First-principles data

We ran r²SCAN on ordered Mg0.8Zn0.2O in I4/mmm, #139 and found that its electron DOS mass is 0.39 m_0, its electron effective mass in the lightest direction is 0.36 m_0, its effective electron mass m_n* in the direction of largest mass is 0.48 m_0, its energy separation to the next conduction band at the CBM is 2.77 eV, its DOS effective mass m_d* for holes is 2.96 m_0 and its m_h* along the lightest direction is 0.58 m_0.
When AgBiS2 in R-3m, #166 is calculated with r2SCAN+D4, the electron DOS mass is 0.44 m_0, the minimum interband spacing to the next-higher band over near-edge electron states is 1.50 eV, the electron effective mass in the lightest direction is 0.19 m_0, the effective electron mass m_n* in the direction of largest mass is 2.52 m_0, the energy separation to the next conduction band at the CBM is 1.95 eV and the DOS effective mass m_d* for holes is 1.70 m_0.
When CaGa2P2 in P63/mmc, #194 is calculated with r²SCAN, the electron DOS mass is 1.49 m_0, the electron effective mass in the lightest direction is 0.26 m_0, the effective electron mass m_n* in the direction of largest mass is 1.46 m_0, the energy separation to the next conduction band at the CBM is 0.06 eV, the DOS effective mass m_d* for holes is 0.23 m_0 and the m_h* along the lightest direction is 0.10 m_0.
When LiZnN in F-43m, #216 is calculated with r²SCAN, the electron DOS mass is 0.15 m_0, the electron effective mass in the lightest direction is 0.16 m_0, the effective electron mass m_n* in the direction of largest mass is 0.16 m_0, the energy separation to the next conduction band at the CBM is 5.00 eV, the DOS effective mass m_d* for holes is 2.61 m_0 and the m_h* along the lightest direction is 0.87 m_0.
When Cu2GaBSe4 in I-4, #82 is calculated with r²SCAN, the electron DOS mass is 0.14 m_0, the electron effective mass in the lightest direction is 0.15 m_0, the effective electron mass m_n* in the direction of largest mass is 0.15 m_0, the energy separation to the next conduction band at the CBM is 0.73 eV, the DOS effective mass m_d* for holes is 1.22 m_0 and the m_h* along the lightest direction is 0.68 m_0.
We ran r2SCAN+rVV10 on anti-CdCl2-type Cs2O and found that its electron DOS mass is 0.375 m_0, its electron effective mass in the lightest direction is 0.366 m_0, its effective electron mass m_n* in the direction of largest mass is 0.425 m_0, its energy separation to the next conduction band at the CBM is 2.33 eV, its DOS effective mass m_d* for holes is 5.62 m_0 and its m_h* along the lightest direction is 2.834 m_0.
We ran r2SCAN+rVV10 on alpha-TeI and found that its electron DOS mass is 0.30 m_0, its electron effective mass in the lightest direction is 0.24 m_0, its effective electron mass m_n* in the direction of largest mass is 0.53 m_0, its energy separation to the next conduction band at the CBM is 0.34 eV, its DOS effective mass m_d* for holes is 3.31 m_0 and its m_h* along the lightest direction is 0.91 m_0.
We ran r2SCAN+rVV10 on LiSr2AgAs2 in P-6m2, #187 and found that its electron DOS mass is 0.098 m_0, its electron effective mass in the lightest direction is 0.07 m_0, its effective electron mass m_n* in the direction of largest mass is 0.286 m_0, its energy separation to the next conduction band at the CBM is 0.81 eV, its DOS effective mass m_d* for holes is 0.486 m_0 and its m_h* along the lightest direction is 0.178 m_0.
We ran r²SCAN on Tl3TaS4 in I-43m and found that its electron DOS mass is 3.39 m_0, its electron effective mass in the lightest direction is 1.22 m_0, its effective electron mass m_n* in the direction of largest mass is 1.22 m_0, its energy separation to the next conduction band at the CBM is 0.00 eV, its DOS effective mass m_d* for holes is 4.54 m_0 and its m_h* along the lightest direction is 1.19 m_0.
We ran r2SCAN+D4 on ordered LuCuSe1.5S0.5 in P21/m, #11 and found that its electron DOS mass is 1.76 m_0, its minimum interband spacing to the next-higher band over near-edge electron states is 0.05 eV, its electron effective mass in the lightest direction is 0.25 m_0, its effective electron mass m_n* in the direction of largest mass is 5.67 m_0, its energy separation to the next conduction band at the CBM is 0.28 eV and its DOS effective mass m_d* for holes is 0.72 m_0.
We ran r2SCAN+rVV10 on In2ZrCl6 in P-31m, #162 and found that its electron DOS mass is 12.25 m_0, its electron effective mass in the lightest direction is 4.57 m_0, its effective electron mass m_n* in the direction of largest mass is 10.1 m_0, its energy separation to the next conduction band at the CBM is 0.00 eV, its DOS effective mass m_d* for holes is 0.97 m_0 and its m_h* along the lightest direction is 0.48 m_0.
When Ba4HfSn3O12 in Im-3m, #229 is calculated with r²SCAN, the electron DOS mass is 0.31 m_0, the electron effective mass in the lightest direction is 0.32 m_0, the effective electron mass m_n* in the direction of largest mass is 0.32 m_0, the energy separation to the next conduction band at the CBM is 2.35 eV, the DOS effective mass m_d* for holes is 6.52 m_0 and the m_h* along the lightest direction is 2.01 m_0.
When HgSbO3 in P-31m, #162 is calculated with r²SCAN, the electron DOS mass is 0.22 m_0, the electron effective mass in the lightest direction is 0.14 m_0, the effective electron mass m_n* in the direction of largest mass is 0.28 m_0, the energy separation to the next conduction band at the CBM is 4.02 eV, the DOS effective mass m_d* for holes is 1.55 m_0 and the m_h* along the lightest direction is 0.40 m_0.
When LiBeSb in F-43m is calculated with r²SCAN, the electron DOS mass is 1.72 m_0, the electron effective mass in the lightest direction is 0.42 m_0, the effective electron mass m_n* in the direction of largest mass is 0.42 m_0, the energy separation to the next conduction band at the CBM is 0.63 eV, the DOS effective mass m_d* for holes is 1.34 m_0 and the m_h* along the lightest direction is 0.24 m_0.
When CsMnAs in P4/nmm is calculated with r2SCAN+rVV10, the electron DOS mass is 0.64 m_0, the electron effective mass in the lightest direction is 0.49 m_0, the effective electron mass m_n* in the direction of largest mass is 1.20 m_0, the energy separation to the next conduction band at the CBM is 0.15 eV, the DOS effective mass m_d* for holes is 3.48 m_0 and the m_h* along the lightest direction is 0.60 m_0.
We ran r2SCAN+rVV10 on Sr3Mg5BeN6 in Cmc21, #36 and found that its electron DOS mass is 0.27 m_0, its electron effective mass in the lightest direction is 0.23 m_0, its effective electron mass m_n* in the direction of largest mass is 0.32 m_0, its energy separation to the next conduction band at the CBM is 1.34 eV, its DOS effective mass m_d* for holes is 4.81 m_0 and its m_h* along the lightest direction is 2.40 m_0.